Computed values

Calculations on RhTa (R-3m, no. 166) with SCAN (remark: doubtful: it includes the strain energy of another functional's geometry) yield an energy of formation of -0.22 eV/atom.

Calculations on Ga$_{12}$W (Im-3, no. 204) with r²SCAN (remark: doubtful) yield an energy of formation of -0.01 eV/atom.

Calculations on uranium diarsenide (Pnma, no. 62) with MACE-MPA-0 (machine-learned potential) yield an energy of formation of -0.58 eV/atom. Experimentally, UAs2 (P4/nmm) has a formation enthalpy of -251 kJ/mol (298 K).

With DFT-LDA, we obtain for As$_3$MnNi$_4$Y$_2$ (P-4m2, no. 115) (remark: doubtful: it includes the strain energy of another functional's geometry) an energy of formation of -0.76 eV/atom.

Calculations on Co$_3$CrS$_4$ (P-43m, no. 215) with optB88-vdW yield an energy of formation of -0.63 eV/atom.

With GGA-PBEsol, we obtain for CrPd (P4/mmm, no. 123) an energy of formation of 0.10 eV/atom.

With BEEF-vdW, we obtain for ordered LaP$_{0.5}$As$_{0.5}$ (Fd-3m, no. 227) (remark: doubtful: it includes the strain energy of another functional's geometry) an energy of formation of -1.57 eV/atom.

Calculations on Mn6AlGe (P-6m2) with r²SCAN (remark: not the ground state) yield an energy of formation of -0.11 eV/atom.

With SevenNet-0+D3(BJ) (machine-learned potential), we obtain for CdS$_3$Zn$_2$ (Cmc2$_1$, no. 36) an energy of formation of -0.80 eV/atom.

With DFT-LDA, we obtain for AlBaCuS$_3$ (Cmcm, no. 63) an energy of formation of -1.41 eV/atom.

With SevenNet-l3i5 (machine-learned potential), we obtain for Ni2AgAl5 (P2) an energy of formation of -0.25 eV/atom.

Calculations on SrPt2PbGe (P4/nmm) with r2SCAN+SOC yield an energy of formation of -0.70 eV/atom.

With r²SCAN, we obtain for BNbSe (R-3m, no. 166) (remark: doubtful: it includes the strain energy of another functional's geometry) an energy of formation of -0.91 eV/atom.

With OFR2, we obtain for Ti2Ir2Co2ZnGa (P-4m2) an energy of formation of -0.63 eV/atom.

With r²SCAN, we obtain for Ge$_3$Ni$_2$Sc$_2$ (Cmcm, no. 63) an energy of formation of -0.72 eV/atom.

Calculations on N$_8$Sn$_3$Y$_5$ (R-3m, no. 166) with GGA-PBEsol yield an energy of formation of -0.89 eV/atom.